{"formula": "polar orthorhombic Pca2₁ Hf0.5Zr0.5O2 with Y on an Hf site paired with a vacant O site at the 180° domain wall on (010)", "case": "tetragonal distortion pattern retained, polar layers in registry, alternating cation planes along [001], q = +1, defect pair at fractional coordinates (0, 0, 0) and (0.25, -0.25, 0.25) of the nonpolar parent, 3-coordinate O site, 53 Å² of wall per pair, wall migration without oxygen leaving its cation tetrahedron", "xc": "r²SCAN on r²SCAN+rVV10 geometries", "remark": "not checked against measurements", "ΔE‡ for motion of the undefected domain wall, same area of wall [eV]": 0.158}
{"formula": "Nb in place of Ti at the 180° domain wall on (100) in tetragonal PbTiO3", "case": "with a and b clamped to SrTiO3, charge +1, defect at (0.5, 0.5, 0.5) of the non-polar parent's cell, one defect per 65 Å² of wall, wall moving held flat", "xc": "LDA on r²SCAN+rVV10 geometries", "remark": "not checked against measurements; may not be converged with the cell's length", "ΔE‡ for motion of the undefected domain wall, same area of wall [eV]": 0.360}
{"formula": "Y_Hf–V_O at the head-to-tail 90° (011) DW in o-HfO2 (Pca21)", "case": "a twin that exchanges b and c, by the operation (a,c,b), charge +1, defect at (0.5, 0, 0.5) and (0.25, -0.25, 0.75) of the non-polar parent's cell, 3-fold O site, one defect per 74 Å² of wall, wall moving with oxygen staying in its cation tetrahedron", "xc": "r²SCAN+rVV10", "remark": "not checked against measurements", "ΔE‡ for motion of the undefected domain wall, same area of wall [eV]": 0.069}
{"formula": "La dopant on the Zr site at the 180° (010) domain wall in orthorhombic Pca2_1 ZrO2", "case": "defect of charge -1 at (0, 0, 0) in paraelectric parent coordinates, one per 54 Å² of Pbca-like wall, tetragonal pattern inverted, polar layers unshifted, oxygen traversing the cation plane as the wall advances", "xc": "r²SCAN+rVV10", "remark": "not checked against measurements", "ΔE‡ for motion of the undefected domain wall, same area of wall [eV]": 0.656}